Relaxed structures from a DFT study of Si3H8 adsorbed on Si-terminated CoSi2(111) precovered with 3.6 CO per nm²

They can include metastable forms and reference structures, such as a clean host or a free molecule. Learned potentials proposed many of the starting structures, and made any amorphous part.

A slab (C4Co36H8O4Si75), relaxed in rev-vdW-DF2 with the first 54 atoms held:
127
Lattice="11.3475 0 0 -5.6737 9.8272 0 0 0 30" pbc="T T F"
Si 0 2.184 6
Si 3.783 2.184 6
Si 7.565 2.184 6
Si -1.891 5.46 6
Si 1.891 5.46 6
Si 5.674 5.46 6
Si -3.782 8.735 6
Si 0 8.735 6
Si 3.783 8.735 6
Co 1.891 1.092 6.772
Co 5.674 1.092 6.772
Co 9.456 1.092 6.772
Co 0 4.368 6.772
Co 3.783 4.368 6.772
Co 7.565 4.368 6.772
Co -1.891 7.643 6.772
Co 1.891 7.643 6.772
Co 5.674 7.643 6.772
Si 0 0 7.544
Si 3.783 0 7.544
Si 7.565 0 7.544
Si -1.891 3.276 7.544
Si 1.891 3.276 7.544
Si 5.674 3.276 7.544
Si -3.783 6.552 7.544
Si 0 6.552 7.544
Si 3.783 6.552 7.544
Si 1.891 1.092 9.088
Si 5.674 1.092 9.088
Si 9.456 1.092 9.088
Si 0 4.368 9.088
Si 3.783 4.368 9.088
Si 7.565 4.368 9.088
Si -1.891 7.643 9.088
Si 1.891 7.643 9.088
Si 5.674 7.643 9.088
Co 0 0 9.861
Co 3.783 0 9.861
Co 7.565 0 9.861
Co -1.891 3.276 9.861
Co 1.891 3.276 9.861
Co 5.674 3.276 9.861
Co -3.783 6.552 9.861
Co 0 6.552 9.861
Co 3.783 6.552 9.861
Si 0 2.184 10.633
Si 3.783 2.184 10.633
Si 7.565 2.184 10.633
Si -1.891 5.46 10.633
Si 1.891 5.46 10.633
Si 5.674 5.46 10.633
Si -3.782 8.735 10.633
Si 0 8.735 10.633
Si 3.783 8.735 10.633
Si -0.008 0.028 12.162
Si 1.896 3.268 12.161
Si 5.646 3.292 12.177
Si 9.445 3.26 12.177
Si 3.755 6.548 12.167
Si -3.776 6.567 12.177
Si -0.012 6.576 12.167
Si -1.924 9.826 12.163
Si 1.896 9.825 12.167
Co 7.535 2.177 12.948
Co -1.882 5.452 12.945
Co 1.86 5.454 12.947
Co 5.662 5.489 12.946
Co 3.792 8.733 12.945
Co -0.013 8.765 12.946
Co 0.011 2.199 13.001
Co 3.771 2.166 12.999
Co -3.815 8.756 12.998
Si 5.66 1.096 13.724
Si 9.441 1.097 13.693
Si -0.011 4.375 13.721
Si 3.768 4.378 13.689
Si 7.552 4.375 13.68
Si -1.902 7.648 13.686
Si 1.878 7.652 13.679
Si 5.657 7.655 13.723
Si 1.879 1.099 13.754
Si 7.497 2.17 15.227
Si -1.866 5.442 15.229
Si 1.82 5.475 15.221
Si 5.652 5.531 15.226
Si 3.776 8.708 15.218
Si 0 8.786 15.223
Si -0.008 2.227 15.282
Si 3.785 2.164 15.283
Si -3.837 8.744 15.284
Co 9.426 1.101 16.007
Co 3.761 4.388 15.999
Co 7.542 4.381 15.988
Co -1.911 7.649 15.991
Co 1.865 7.657 16
Co 1.873 1.101 16.393
Co 5.651 1.115 16.368
Co -0.025 4.366 16.364
Co 5.655 7.657 16.359
Si 11.227 0.056 16.639
Si 9.327 3.238 16.643
Si 1.962 3.349 16.64
Si 5.659 3.412 16.632
Si -3.711 6.501 16.643
Si 3.669 6.518 16.647
Si -0.021 6.655 16.652
Si -1.891 9.726 16.662
Si 1.95 9.782 16.659
C 1.853 1.105 18.141
C 5.748 1.307 18.099
C -0.077 4.284 18.104
C 5.66 7.622 18.102
H -1.524 8.932 19.231
O 1.839 1.107 19.303
O 5.812 1.429 19.254
O -0.094 4.211 19.265
O 5.658 7.614 19.265
H -2.746 5.73 19.471
H 1.499 6.536 19.537
H 2.005 8.877 19.862
Si 1.214 7.724 20.395
Si -1.081 8.242 20.49
Si -2.46 6.364 20.798
H -3.757 6.773 21.413
H -1.272 9.203 21.621
H -1.796 5.355 21.674
H 1.669 7.421 21.786

A slab (C4Co36H8O4Si75), relaxed in rev-vdW-DF2 with the first 54 atoms held:
127
Lattice="11.3475 0 0 -5.6737 9.8272 0 0 0 30" pbc="T T F"
Si 0 2.184 6
Si 3.783 2.184 6
Si 7.565 2.184 6
Si -1.891 5.46 6
Si 1.891 5.46 6
Si 5.674 5.46 6
Si -3.782 8.735 6
Si 0 8.735 6
Si 3.783 8.735 6
Co 1.891 1.092 6.772
Co 5.674 1.092 6.772
Co 9.456 1.092 6.772
Co 0 4.368 6.772
Co 3.783 4.368 6.772
Co 7.565 4.368 6.772
Co -1.891 7.643 6.772
Co 1.891 7.643 6.772
Co 5.674 7.643 6.772
Si 0 0 7.544
Si 3.783 0 7.544
Si 7.565 0 7.544
Si -1.891 3.276 7.544
Si 1.891 3.276 7.544
Si 5.674 3.276 7.544
Si -3.783 6.552 7.544
Si 0 6.552 7.544
Si 3.783 6.552 7.544
Si 1.891 1.092 9.088
Si 5.674 1.092 9.088
Si 9.456 1.092 9.088
Si 0 4.368 9.088
Si 3.783 4.368 9.088
Si 7.565 4.368 9.088
Si -1.891 7.643 9.088
Si 1.891 7.643 9.088
Si 5.674 7.643 9.088
Co 0 0 9.861
Co 3.783 0 9.861
Co 7.565 0 9.861
Co -1.891 3.276 9.861
Co 1.891 3.276 9.861
Co 5.674 3.276 9.861
Co -3.783 6.552 9.861
Co 0 6.552 9.861
Co 3.783 6.552 9.861
Si 0 2.184 10.633
Si 3.783 2.184 10.633
Si 7.565 2.184 10.633
Si -1.891 5.46 10.633
Si 1.891 5.46 10.633
Si 5.674 5.46 10.633
Si -3.782 8.735 10.633
Si 0 8.735 10.633
Si 3.783 8.735 10.633
Si 1.88 3.282 12.15
Si -0.012 0.022 12.162
Si 7.57 0.016 12.183
Si -1.891 3.275 12.162
Si 5.648 3.297 12.178
Si -0.029 6.545 12.167
Si 3.776 6.537 12.178
Si -3.78 6.566 12.172
Si -1.921 9.824 12.168
Co 3.751 2.181 12.947
Co 1.86 5.45 12.948
Co -0.015 8.738 12.904
Co 3.793 8.73 12.948
Co 0.009 2.203 12.993
Co 7.554 2.217 12.951
Co -1.904 5.442 13
Co 5.685 5.479 13.003
Co -3.816 8.754 12.998
Si 1.877 1.104 13.725
Si 5.66 1.099 13.672
Si 9.442 1.098 13.682
Si -0.012 4.373 13.724
Si 3.766 4.374 13.697
Si 1.878 7.649 13.669
Si -1.903 7.652 13.69
Si 5.659 7.653 13.747
Si 7.554 4.375 13.751
Si 3.736 2.151 15.22
Si 7.518 2.211 15.235
Si 1.818 5.468 15.22
Si 3.756 8.717 15.229
Si -0.002 8.758 15.164
Si 0.014 2.225 15.271
Si -1.885 5.442 15.286
Si 5.658 5.479 15.294
Si -3.817 8.793 15.28
Co 5.65 1.101 15.995
Co 9.43 1.103 15.985
Co 3.755 4.374 16.01
Co 1.868 7.648 15.987
Co -1.913 7.66 16
Co 1.863 1.103 16.373
Co -0.034 4.378 16.385
Co 7.533 4.386 16.378
Co 5.648 7.653 16.372
Si 7.531 0.001 16.625
Si 11.225 0.062 16.636
Si -3.716 6.623 16.626
Si 5.555 3.218 16.651
Si 9.418 3.179 16.662
Si 1.954 3.339 16.651
Si 3.655 6.509 16.653
Si -0.014 6.69 16.666
Si -1.804 9.786 16.666
C 1.908 1.072 18.117
C 0.003 4.486 18.126
C 7.389 4.476 18.116
C 5.602 7.646 18.118
H 2.346 9.043 19.177
O 1.928 1.065 19.28
H 9.25 2.569 19.308
O 0.032 4.543 19.288
O 7.289 4.551 19.272
O 5.581 7.653 19.281
H 5.448 2.119 19.624
H -1.026 9.661 19.729
Si 7.757 0.02 20.419
Si 5.549 0.835 20.381
H -0.599 1.138 20.545
Si 9.372 1.716 20.533
H 2.233 8.918 21.583
H 9.175 2.576 21.737
H 5.089 1.068 21.783

A slab (C4Co36H8O4Si75), relaxed in rev-vdW-DF2 with the first 54 atoms held:
127
Lattice="11.3475 0 0 -5.6737 9.8272 0 0 0 30" pbc="T T F"
Si 0 2.184 6
Si 3.783 2.184 6
Si 7.565 2.184 6
Si -1.891 5.46 6
Si 1.891 5.46 6
Si 5.674 5.46 6
Si -3.782 8.735 6
Si 0 8.735 6
Si 3.783 8.735 6
Co 1.891 1.092 6.772
Co 5.674 1.092 6.772
Co 9.456 1.092 6.772
Co 0 4.368 6.772
Co 3.783 4.368 6.772
Co 7.565 4.368 6.772
Co -1.891 7.643 6.772
Co 1.891 7.643 6.772
Co 5.674 7.643 6.772
Si 0 0 7.544
Si 3.783 0 7.544
Si 7.565 0 7.544
Si -1.891 3.276 7.544
Si 1.891 3.276 7.544
Si 5.674 3.276 7.544
Si -3.783 6.552 7.544
Si 0 6.552 7.544
Si 3.783 6.552 7.544
Si 1.891 1.092 9.088
Si 5.674 1.092 9.088
Si 9.456 1.092 9.088
Si 0 4.368 9.088
Si 3.783 4.368 9.088
Si 7.565 4.368 9.088
Si -1.891 7.643 9.088
Si 1.891 7.643 9.088
Si 5.674 7.643 9.088
Co 0 0 9.861
Co 3.783 0 9.861
Co 7.565 0 9.861
Co -1.891 3.276 9.861
Co 1.891 3.276 9.861
Co 5.674 3.276 9.861
Co -3.783 6.552 9.861
Co 0 6.552 9.861
Co 3.783 6.552 9.861
Si 0 2.184 10.633
Si 3.783 2.184 10.633
Si 7.565 2.184 10.633
Si -1.891 5.46 10.633
Si 1.891 5.46 10.633
Si 5.674 5.46 10.633
Si -3.782 8.735 10.633
Si 0 8.735 10.633
Si 3.783 8.735 10.633
Si 5.662 3.28 12.149
Si 3.792 0.012 12.178
Si 7.535 0.012 12.178
Si -1.902 3.302 12.168
Si 1.883 3.303 12.168
Si -0.01 6.541 12.172
Si 3.783 6.552 12.161
Si 7.543 6.55 12.161
Si 5.665 9.817 12.183
Co -0.009 2.197 12.907
Co 3.775 2.213 12.95
Co 7.551 2.213 12.948
Co -3.77 8.729 12.947
Co 3.751 8.731 12.947
Co 5.664 5.44 12.988
Co -1.922 5.478 13
Co 1.902 5.479 13
Co -0.01 8.715 13.003
Si 1.879 1.101 13.673
Si 5.661 1.102 13.698
Si 9.445 1.103 13.673
Si -0.011 4.374 13.695
Si 3.773 4.373 13.722
Si 7.55 4.373 13.724
Si -1.905 7.651 13.749
Si 1.881 7.65 13.747
Si 5.663 7.652 13.675
Si -0.02 2.179 15.171
Si 3.736 2.241 15.224
Si 7.569 2.24 15.222
Si -3.779 8.769 15.227
Si 3.737 8.772 15.227
Si 5.652 5.421 15.26
Si -1.952 5.459 15.284
Si 1.909 5.46 15.283
Si -0.021 8.734 15.296
Co 1.871 1.107 15.996
Co 5.652 1.108 16.01
Co 9.434 1.109 15.996
Co -0.022 4.378 16.011
Co 5.652 7.657 15.975
Co 3.762 4.39 16.38
Co 7.54 4.387 16.378
Co -1.911 7.66 16.373
Co 1.866 7.661 16.371
Si 11.326 0.026 16.627
Si -0.021 6.46 16.636
Si 3.85 6.632 16.622
Si 7.453 6.628 16.624
Si 3.753 0.129 16.656
Si 7.554 0.13 16.656
Si -1.816 3.222 16.676
Si 1.776 3.222 16.678
Si 5.651 3.18 16.655
C 7.534 4.437 18.122
C 3.796 4.463 18.122
C -1.912 7.699 18.119
C 1.856 7.704 18.117
H 5.745 9.158 19.111
O 3.838 4.524 19.283
O 7.51 4.478 19.284
O -1.916 7.711 19.282
O 1.853 7.719 19.28
H -1.532 2.736 19.483
H 1.649 2.753 19.486
H 3.193 0.912 19.801
H 8.299 0.887 19.889
Si 0.081 0.175 20.356
Si 1.969 1.572 20.35
Si 9.536 1.569 20.379
H 5.762 9.073 21.528
H 2.245 2.058 21.735
H 9.306 2.08 21.764

A slab (C4Co36H8O4Si75), relaxed in rev-vdW-DF2 with the first 54 atoms held:
127
Lattice="11.3475 0 0 -5.6737 9.8272 0 0 0 30" pbc="T T F"
Si 0 2.184 6
Si 3.783 2.184 6
Si 7.565 2.184 6
Si -1.891 5.46 6
Si 1.891 5.46 6
Si 5.674 5.46 6
Si -3.782 8.735 6
Si 0 8.735 6
Si 3.783 8.735 6
Co 1.891 1.092 6.772
Co 5.674 1.092 6.772
Co 9.456 1.092 6.772
Co 0 4.368 6.772
Co 3.783 4.368 6.772
Co 7.565 4.368 6.772
Co -1.891 7.643 6.772
Co 1.891 7.643 6.772
Co 5.674 7.643 6.772
Si 0 0 7.544
Si 3.783 0 7.544
Si 7.565 0 7.544
Si -1.891 3.276 7.544
Si 1.891 3.276 7.544
Si 5.674 3.276 7.544
Si -3.783 6.552 7.544
Si 0 6.552 7.544
Si 3.783 6.552 7.544
Si 1.891 1.092 9.088
Si 5.674 1.092 9.088
Si 9.456 1.092 9.088
Si 0 4.368 9.088
Si 3.783 4.368 9.088
Si 7.565 4.368 9.088
Si -1.891 7.643 9.088
Si 1.891 7.643 9.088
Si 5.674 7.643 9.088
Co 0 0 9.861
Co 3.783 0 9.861
Co 7.565 0 9.861
Co -1.891 3.276 9.861
Co 1.891 3.276 9.861
Co 5.674 3.276 9.861
Co -3.783 6.552 9.861
Co 0 6.552 9.861
Co 3.783 6.552 9.861
Si 0 2.184 10.633
Si 3.783 2.184 10.633
Si 7.565 2.184 10.633
Si -1.891 5.46 10.633
Si 1.891 5.46 10.633
Si 5.674 5.46 10.633
Si -3.782 8.735 10.633
Si 0 8.735 10.633
Si 3.783 8.735 10.633
Si 0.003 0.013 12.177
Si 7.556 0.005 12.193
Si -1.906 3.302 12.161
Si 1.879 3.284 12.156
Si 5.667 3.301 12.168
Si -3.778 6.547 12.157
Si 3.773 6.54 12.178
Si -0.027 6.551 12.161
Si -1.916 9.821 12.168
Co -0.013 2.213 12.945
Co 3.772 2.191 12.906
Co 7.556 2.216 12.953
Co 1.861 5.455 12.95
Co 5.683 5.475 13.002
Co -3.793 8.717 12.995
Co -0.031 8.727 12.953
Co 3.794 8.727 12.952
Co -1.899 5.465 13.053
Si 1.879 1.105 13.678
Si 5.659 1.1 13.678
Si 9.445 1.098 13.684
Si -0.005 4.372 13.718
Si 3.765 4.373 13.688
Si 7.552 4.374 13.742
Si 1.88 7.649 13.689
Si 5.663 7.648 13.739
Si -1.904 7.653 13.739
Si 0.001 2.244 15.218
Si 3.758 2.202 15.161
Si 7.515 2.214 15.238
Si 1.84 5.426 15.227
Si 3.781 8.733 15.244
Si -0.048 8.762 15.236
Si -1.87 5.454 15.328
Si 5.628 5.451 15.283
Si -3.803 8.778 15.272
Co 1.862 1.114 15.998
Co 5.649 1.106 15.997
Co 9.431 1.101 15.992
Co 3.75 4.376 16.016
Co 1.869 7.656 15.999
Co -0.029 4.383 16.387
Co 7.545 4.388 16.38
Co -1.921 7.665 16.384
Co 5.647 7.659 16.364
Si 7.541 0.012 16.628
Si -0.028 0.131 16.647
Si 7.533 6.574 16.554
Si 3.763 0.147 16.669
Si 1.961 3.231 16.684
Si 5.551 3.221 16.688
Si 9.435 3.163 16.655
Si 3.658 6.512 16.655
Si 0.079 6.626 16.666
C -0.035 4.368 18.131
C 7.623 4.439 18.122
C -1.944 7.73 18.128
C 5.594 7.733 18.108
H 3.466 1.463 19.046
O -0.053 4.364 19.293
O 7.708 4.51 19.28
O -1.974 7.756 19.29
O 5.581 7.775 19.27
H 7.273 1.715 19.373
H 4.955 4.859 19.499
H 0.646 9.36 19.778
Si 6.359 0.946 20.271
Si 4.191 1.855 20.302
H 2.704 4.669 20.355
Si 4.11 4.193 20.531
H 3.446 1.238 21.446
H 6.933 0.961 21.65
H 4.599 4.591 21.885
